DFT results

Compound & Space group & Theory & Calculated energy gap [eV] \\
\hline
hexagonal MgS & P6$_{3}$mc & HSE & 4.6 \\
AgAu2N & P4/mmm & GGA-PBE & 0.0 \\